Calculations on an O atom (bonded to 1 In, 2 Ga and 1 Zn; 3.68 Å from the defect) at interstitial H (charge +1; as a hydroxyl; nearest metals In at 2.6 Å, Zn at 2.6 Å, In at 2.6 Å, Ga at 2.7 Å and Zn at 2.9 Å) in a-InGaZnO₄ (cooling rate 3 K/ps) with LAK on r2SCAN geometries (remark: such values missed their lab check; a learned potential made the glass; includes a lasting rearrangement of the glass; the sign means little, as η is near 1) yield a ¹⁷O C_Q of -2.65 MHz.